DFT results

Lu2In [P63/mmc], lattice fixed to that of Y2In
functional: GAM
D(E) averaged from about 0.2 eV below to about 0.2 eV above EF: 1.009 states/eV per atom

SrAgGe3 [I4mm]
functional: r²SCAN
D(E) averaged from about 0.2 eV below to about 0.2 eV above EF: 0.242 states/eV per atom
Drude plasma energy ħω_p averaged over directions: 5.131 eV
Drude ħω_p (ab-plane component): 6.137 eV
ωp ∥ c: 1.911 eV
direction-averaged resistivity scaling figure of merit (ρ0λ): 20.57 10⁻¹⁶ Ω m²
in-plane ρ0 × λ (⊥ c): 14.74 10⁻¹⁶ Ω m²

SrZnInGa2 [Imm2]
functional: r²SCAN
D(E) averaged from about 0.2 eV below to about 0.2 eV above EF: 0.243 states/eV per atom
Drude plasma energy ħω_p averaged over directions: 5.128 eV
direction-averaged resistivity scaling figure of merit (ρ0λ): 18.90 10⁻¹⁶ Ω m²

Pb2HfNbO6 [R3m]
functional: DFT-LDA
D(E) averaged from about 0.2 eV below to about 0.2 eV above EF: 0.416 states/eV per atom

D1a WNi4, +2.4% strain along [110], no Poisson relaxation
functional: r²SCAN
D(E) averaged from about 0.2 eV below to about 0.2 eV above EF: 0.885 states/eV per atom
E(ε) − E(0): 7.738 meV per atom
uniaxial stress σ (positive in tension): 8.812 GPa

RhNiCu2 [Fm-3m]
functional: r²SCAN
D(E) averaged from about 0.2 eV below to about 0.2 eV above EF: 1.180 states/eV per atom
avg. Fermi velocity vF: 2.149 10⁵ m/s
electron spin polarization in an energy window around EF: -74.44 %
largest single-site spin moment (m_max): 0.718 Bohr magnetons
Drude plasma energy ħω_p averaged over directions: 4.986 eV
direction-averaged resistivity scaling figure of merit (ρ0λ): 8.199 10⁻¹⁶ Ω m²

Ti2InC [P63/mmc]
functional: rev-vdW-DF2
D(E) averaged from about 0.2 eV below to about 0.2 eV above EF: 0.322 states/eV per atom

niobium ditelluride (NbTe2) [R3m]
functional: r²SCAN+rVV10
D(E) averaged from about 0.2 eV below to about 0.2 eV above EF: 0.937 states/eV per atom
avg. Fermi velocity vF: 2.594 10⁵ m/s

Rh2PdZn3 [P4/mmm]
functional: GGA-PBEsol
D(E) averaged from about 0.2 eV below to about 0.2 eV above EF: 0.414 states/eV per atom
GH: 77.90 GPa
E_Hill: 205.4 GPa
elastic tensor component C11: 249.9 GPa
elastic tensor component C12: 160.3 GPa
elastic tensor component C13: 155.6 GPa

ordered Hf0.5Ti0.5PdW [Imm2]
functional: HSE12s
D(E) averaged from about 0.2 eV below to about 0.2 eV above EF: 0.602 states/eV per atom

YRhIn2 [Cmcm]
functional: WC
remark: doubtful
D(E) averaged from about 0.2 eV below to about 0.2 eV above EF: 0.541 states/eV per atom

Ti2V3Mn [R-3m]
functional: AM05
D(E) averaged from about 0.2 eV below to about 0.2 eV above EF: 1.260 states/eV per atom

Y6Al2N [Fm-3m]
functional: MS-B86bl
D(E) averaged from about 0.2 eV below to about 0.2 eV above EF: 0.789 states/eV per atom

SrAuCuSi2 [I-4m2]
functional: MS0
D(E) averaged from about 0.2 eV below to about 0.2 eV above EF: 0.297 states/eV per atom

ordered Ta0.5Nb0.5Pd [P4mm], lattice fixed to that of TaVPd2
functional: HSE
D(E) averaged from about 0.2 eV below to about 0.2 eV above EF: 0.418 states/eV per atom
avg. Fermi velocity vF: 5.635 10⁵ m/s

Ta3Ni [Pm-3n]
functional: HSE
D(E) averaged from about 0.2 eV below to about 0.2 eV above EF: 0.677 states/eV per atom

tricobalt nitride (Co3N) [P6322]
functional: optB88-vdW
D(E) averaged from about 0.2 eV below to about 0.2 eV above EF: 1.257 states/eV per atom
electron spin polarization in an energy window around EF: -39.99 %
largest single-site spin moment (m_max): 0.770 Bohr magnetons

ordered TaW0.5Mo0.5As2 [Amm2]
functional: LAK
D(E) averaged from about 0.2 eV below to about 0.2 eV above EF: 0.375 states/eV per atom

ordered Hf0.5Zr0.5Se1.5Te0.5 [P3m1]
functional: DFT-LDA
D(E) averaged from about 0.2 eV below to about 0.2 eV above EF: 0.199 states/eV per atom

ZrTa2C2 [Immm]
functional: GGA-PBEsol
D(E) averaged from about 0.2 eV below to about 0.2 eV above EF: 0.312 states/eV per atom

Ba2IrZnN [P4/mmm]
functional: r²SCAN+SOC
D(E) averaged from about 0.2 eV below to about 0.2 eV above EF: 0.432 states/eV per atom

ZrPtGa [P63/mmc], +1.5% axial strain in the [11-20] direction
functional: SOGGA
D(E) averaged from about 0.2 eV below to about 0.2 eV above EF: 0.510 states/eV per atom
uniaxial stress σ (positive in tension): 3.331 GPa

Sc3Rh2In3 [P-62m]
functional: rVV10
D(E) averaged from about 0.2 eV below to about 0.2 eV above EF: 0.668 states/eV per atom

ordered In0.5Ga0.5P0.5Sb0.5 [R3m]
functional: v2-sregTM
D(E) averaged from about 0.2 eV below to about 0.2 eV above EF: 0.062 states/eV per atom